First-principles data

| Compound | Space group | Theory | Bulk modulus K [GPa] |
|---|---|---|---|
| ordered RuSi₀.₁₂₅Ge₀.₈₇₅ | R3 | MACE-MPA-0 (machine-learned potential) | 172 |